{"compound": "TiNbN", "space_group": "P4/mmm", "method": "PBEsol", "D_calc [g/cc]": 7.00, "energy relative to the most stable decomposition products [meV/atom]": 129, "density of states at the Fermi level [per eV per atom]": 0.68}
{"compound": "monoclinic dysprosium rhenium oxide (Dy6ReO12)", "space_group": "#14", "method": "r²SCAN", "D_calc [g/cc]": 8.88, "energy relative to the most stable decomposition products [meV/atom]": 48}
{"compound": "Ca5As3", "space_group": "P63/mcm", "method": "r²SCAN", "D_calc [g/cc]": 3.34, "energy relative to the most stable decomposition products [meV/atom]": -22, "cohesive energy [eV atom⁻¹]": 3.69, "density of states at the Fermi level [per eV per atom]": 0.06, "measured": "density 3.42 g/cm³ (Mn5Si3 type, X-ray density)"}
{"compound": "monoclinic scandium osmium carbide (Sc15Os5C19)", "space_group": "#10", "method": "r2SCAN+rVV10", "D_calc [g/cc]": 6.72, "energy relative to the most stable decomposition products [meV/atom]": 24, "cohesive energy [eV atom⁻¹]": 7.03, "density of states at the Fermi level [per eV per atom]": 0.25}
{"compound": "monoclinic magnesium tungsten oxide (MgWO4)", "space_group": "#12", "method": "r2SCAN+U", "D_calc [g/cc]": 5.96, "energy relative to the most stable decomposition products [meV/atom]": 32, "measured": "MgWO4 (P2/c): density 6841 kg/m³, or 6.841 g/cm³"}
{"compound": "hexagonal Rh6Sn5Bi intermetallic", "space_group": "#174", "method": "r²SCAN", "D_calc [g/cc]": 9.91, "energy relative to the most stable decomposition products [meV/atom]": 41, "cohesive energy [eV atom⁻¹]": 4.67, "density of states at the Fermi level [per eV per atom]": 0.31}
{"compound": "tetragonal zinc scandium selenide (ZnScSe)", "space_group": "#129", "method": "r²SCAN", "D_calc [g/cc]": 5.39, "energy relative to the most stable decomposition products [meV/atom]": 240, "cohesive energy [eV atom⁻¹]": 3.72, "density of states at the Fermi level [per eV per atom]": 0.53}
{"compound": "monoclinic lithium aluminum niobium nitride (LiAl2NbN4)", "space_group": "#10", "method": "r²SCAN", "D_calc [g/cc]": 4.80, "energy relative to the most stable decomposition products [meV/atom]": 220, "cohesive energy [eV atom⁻¹]": 5.46, "density of states at the Fermi level [per eV per atom]": 0.04}
{"compound": "monoclinic niobium vanadium oxide (NbVO5)", "space_group": "#14", "method": "r2SCAN+U", "D_calc [g/cc]": 3.27, "energy relative to the most stable decomposition products [meV/atom]": -34}
{"compound": "orthorhombic copper palladium oxide (CuPd3O4)", "space_group": "#65", "method": "r2SCAN+rVV10", "D_calc [g/cc]": 7.78, "energy relative to the most stable decomposition products [meV/atom]": 3, "cohesive energy [eV atom⁻¹]": 4.27}
{"compound": "trigonal Zr3RuOs2 intermetallic", "space_group": "#164", "method": "r²SCAN", "D_calc [g/cc]": 11.97, "energy relative to the most stable decomposition products [meV/atom]": -1, "cohesive energy [eV atom⁻¹]": 7.23, "density of states at the Fermi level [per eV per atom]": 0.20}
{"compound": "rhombohedral HgAsF6", "space_group": "#148", "method": "r2SCAN+rVV10", "D_calc [g/cc]": 5.67, "energy relative to the most stable decomposition products [meV/atom]": 89, "cohesive energy [eV atom⁻¹]": 3.15}
{"compound": "monoclinic Bi4As3Te", "space_group": "#6", "method": "r2SCAN+rVV10", "D_calc [g/cc]": 8.43, "energy relative to the most stable decomposition products [meV/atom]": 66, "cohesive energy [eV atom⁻¹]": 2.74, "density of states at the Fermi level [per eV per atom]": 0.38}
{"compound": "AlV2Ti2C3 MAX phase", "method": "r²SCAN", "D_calc [g/cc]": 4.89, "energy relative to the most stable decomposition products [meV/atom]": -5, "cohesive energy [eV atom⁻¹]": 6.44, "density of states at the Fermi level [per eV per atom]": 0.32}
{"compound": "cubic hafnium molybdenum oxide (HfMo2O8)", "space_group": "#198", "method": "r²SCAN", "D_calc [g/cc]": 4.31, "energy relative to the most stable decomposition products [meV/atom]": -5, "cohesive energy [eV atom⁻¹]": 6.22}
{"compound": "rhombohedral TlSiSe3", "space_group": "#148", "method": "r2SCAN+rVV10", "D_calc [g/cc]": 6.05, "energy relative to the most stable decomposition products [meV/atom]": 129, "cohesive energy [eV atom⁻¹]": 3.42}
{"compound": "orthorhombic Al4CuTiScSi", "space_group": "#25", "method": "PBEsol", "D_calc [g/cc]": 4.02, "energy relative to the most stable decomposition products [meV/atom]": 67, "density of states at the Fermi level [per eV per atom]": 0.29}
{"compound": "trigonal Ga8Ge2As8H9Cl8F", "space_group": "#156", "method": "r2SCAN+rVV10", "D_calc [g/cc]": 3.56, "energy relative to the most stable decomposition products [meV/atom]": 51, "cohesive energy [eV atom⁻¹]": 3.06}
{"compound": "orthorhombic PtCsBS3", "space_group": "#63", "method": "HSEsol", "D_calc [g/cc]": 4.67, "energy relative to the most stable decomposition products [meV/atom]": 219}
{"compound": "orthorhombic thallium tungsten oxide (Tl2WO4)", "space_group": "#62", "method": "r²SCAN", "D_calc [g/cc]": 7.65, "energy relative to the most stable decomposition products [meV/atom]": 10, "cohesive energy [eV atom⁻¹]": 5.11, "measured": "Tl2WO4 (hexagonal): density 7.854 g/cm³"}
{"compound": "tetragonal barium tungsten oxide (BaWO4)", "space_group": "#141", "method": "r²SCAN", "D_calc [g/cc]": 5.53, "energy relative to the most stable decomposition products [meV/atom]": 42, "cohesive energy [eV atom⁻¹]": 6.39, "measured": "BaWO4 (tetragonal, I41/a): density 6.4 g/cm³"}
{"compound": "cubic magnesium zirconium nitride (MgZr3N)", "space_group": "#221", "method": "r²SCAN", "D_calc [g/cc]": 5.62, "energy relative to the most stable decomposition products [meV/atom]": 34, "cohesive energy [eV atom⁻¹]": 5.52, "density of states at the Fermi level [per eV per atom]": 0.46}
{"compound": "rhombohedral SbOCl", "space_group": "#148", "method": "r2SCAN+rVV10", "D_calc [g/cc]": 4.01, "energy relative to the most stable decomposition products [meV/atom]": 37, "cohesive energy [eV atom⁻¹]": 3.62, "measured": "SbOCl (P21/c): density 4.31 g/cm³ (directly measured density)"}
{"compound": "tetragonal hafnium arsenide (Hf2As3)", "space_group": "#129", "method": "r²SCAN", "D_calc [g/cc]": 9.77, "energy relative to the most stable decomposition products [meV/atom]": 38, "cohesive energy [eV atom⁻¹]": 5.19, "density of states at the Fermi level [per eV per atom]": 0.23}